First-principles data

Ti3InN (Pm-3m), +2% biaxial strain in the (001) plane
functional: PET-OMat-S (machine-learned potential)
lowest optical phonon at the zone centre (negative if imaginary): 147.7 cm⁻¹